Computed values

| crystal | symmetry | system | experiment | method | result |
|---|---|---|---|---|---|
| In2Al | P4/nmm | - | - | r2SCAN | magnetic moment 0.0 μB/atom |
| SnMoO5 | Pbcn, #60 | - | - | r2SCAN+rVV10 | formation energy per atom -2.0 eV per atom |
| Co2TiIn | P4/mmm, #123 | - | - | r2SCAN | maximum atomic magnetic moment μ_max 1.30 μB; magnetisation μ_0M 0.00 T; absolute value of the spin polarization at E_F 0.00 %; energy by which FM order is favored over the best competing order -25 meV per magnetic atom |
| AuAl | Cmcm, #63 | - | AuAl (monoclinic B31, P21/m): density 10.7 g/cm³ | r2SCAN | volumetric mass density 11.05 g cm⁻³; E_coh 3.87 eV per atom; total DOS at the Fermi energy 0.244 per eV per atom |
| LaFe5P3 | Pnma, #62 | - | - | r2SCAN | formation energy per atom -0.6 eV per atom |
| Ca4Ru3SbO14 | R-3m, #166 | - | - | r2SCAN, by a search for non-collinear orders | total magnetization from a noncollinear calculation 0.00 μB per formula unit |
| K5NaHg3PbSn2 | Ama2, #40 | - | - | HSE06 with spin-orbit coupling | difference between the direct and fundamental band gaps (HSE06+SOC) 0.22 eV; HSE06 band gap reduction due to spin-orbit coupling -0.03 eV; E_g (HSE06, no SOC) 0.16 eV |
| Mn2WO5 | P2_1/c, #14 | - | - | r2SCAN+U | cell volume per atom 13 Å3/atom |
| NaCr4N4 | I4/m, #87 | - | - | r2SCAN | magnetic moment 0.0 μB/atom |
| Ge5Te3 | Cmcm, #63 | - | - | r2SCAN+rVV10 | cell volume per atom 28 Å3/atom |
| PdRu2O4 | P-1, #2 | - | - | r2SCAN+U | volumetric mass density 7.34 g cm⁻³; decomposition energy ΔE_d (compound minus competing phases) 253 meV atom⁻¹ |
| Cu9Mg8Fe3Sb4O27 | P-62m | - | - | r2SCAN+U | energy gain of noncollinear order over the lowest collinear state 22.4 meV per magnetic atom; noncollinear stabilization energy with the crystal structure held fixed 25.6 meV per magnetic atom; E(lowest coplanar or collinear) − E(noncoplanar) 0.0 meV per magnetic atom; energy gain of the lowest magnetic state found (collinear or noncollinear) over the trial's own order 22.4 meV per magnetic atom; spin-spin angle θ_ij of the nearest noncollinear pair 120 deg; net magnetization per magnetic atom after relaxation of the spin directions 0.00 μB |
| LaW2As5 | P2_1/m, #11 | - | - | r2SCAN+rVV10 | volumetric mass density 8.54 g cm⁻³; decomposition energy ΔE_d (compound minus competing phases) 186 meV atom⁻¹; E_coh 4.90 eV per atom; total DOS at the Fermi energy 0.34 per eV per atom |
| C15 TiFe2 | Fd-3m | - | - | r2SCAN | volumetric mass density 6.66 g cm⁻³; decomposition energy ΔE_d (compound minus competing phases) -64 meV atom⁻¹; E_coh 4.89 eV per atom; total DOS at the Fermi energy 0.70 per eV per atom |
| PdIn | P213 | - | - | PBEsol | bulk elastic modulus 131 GPa |
| AgBiRuO4 | Pnma, #62 | - | - | r2SCAN+rVV10 | calculated minimum vertical gap between the valence and conduction bands 0.33 eV |
| CaMnZnP2 | P2_1/m, #11 | (201)-oriented surface | - | r2SCAN | surface energy σ 0.6 J/m2 |
| HfV6Rh | P2_1/m, #11 | - | - | r2SCAN | magnetic moment 0.0 μB/atom |
| CuAu2GeP2 | Pc, #7 | - | - | r2SCAN+rVV10 | volumetric mass density 9.09 g cm⁻³; decomposition energy ΔE_d (compound minus competing phases) 90 meV atom⁻¹; E_coh 3.87 eV per atom; total DOS at the Fermi energy 0.19 per eV per atom |
| LaBiOS2 | P4/nmm | - | - | vdW-DF3-opt2 | formation energy per atom -1.9 eV per atom |
| La3CuS5 | P6_3cm, #185 | - | - | rev-vdW-DF2 | volumetric mass density 5.23 g cm⁻³; decomposition energy ΔE_d (compound minus competing phases) 25 meV atom⁻¹ |
| FeIr2 | P-3m1, #164 | - | - | r2SCAN | formation energy per atom 0.0 eV per atom |
| LiAlO2 | I-42d, #122 | - | - | r2SCAN+rVV10 | structural energy difference, α-NaFeO2-type minus given structure -47 meV atom⁻¹ |
| Cu5NbO4 | P1 | - | - | PET-MAD, harmonic, on a structure that the potential relaxed and DFT didn't | lowest Γ-point optical phonon frequency from a machine-learned potential (negative if imaginary) 7 cm⁻¹; ω_max(Γ) (MLIP, no LO-TO splitting) 905 cm⁻¹; lowest phonon frequency at cell-doubling wavevectors from a machine-learning potential (negative if imaginary) -28 cm⁻¹; frequency of the most unstable phonon mode with a machine-learned interatomic potential (negative, or 0 if all modes are stable) -28 cm⁻¹; highest phonon frequency from a machine-learned interatomic potential 959 cm⁻¹ |